First-principles data

| compound | symmetry | system | theory | remark | result |
|---|---|---|---|---|---|
| ZnMgSr | No. 187 | - | DFT (PBEsol) | - | average volume per atom 28.1 A^3/atom |
| Al₆PtRh₅ | No. 12 | lead dopant on an aluminum site (next to 6 Al, 2 Pt and 6 Rh), on 1 of 18 sublattice sites | BEEF-vdW | - | substitution energy E_sub 3.76 eV |
| tin sesquiselenide | No. 166 | isolated sheet, 3-layer | HSE06+D3(BJ) | - | DOS near EF (about ±0.2 eV) 0.295 states/eV per atom |
| Zn₅Ag₅Ca₂ | No. 47 | - | vdW-DF-C09 | - | DOS near EF (about ±0.4 eV) 0.420 states/eV per atom |
| NiRu₄Si₅ | No. 12 | - | DFT (PBEsol) | without LO-TO splitting | highest phonon wavenumber at q = 0 (without LO–TO splitting) 355 1/cm |
| Ni₂Ti₃Si₃ | No. 63 | neutral titanium vacancy defect (15-fold site), 48-atom cell, chemical potentials of the pure elements | DFT (PBEsol) | - | defect formation enthalpy ΔHf 3.72 eV |
| Ta2CN | Cmc21 | neutral C-on-N antisite, 32-atom cell, from the pure elements | DFT (PBEsol) | - | defect formation enthalpy ΔHf 2.28 eV |
| Al₃Pt₁₂Ta | No. 123 | neutral boron interstitial, periodic cell with 32 atoms | r²SCAN+SOC | - | DOS near EF (about ±0.4 eV) 0.317 states/eV per atom |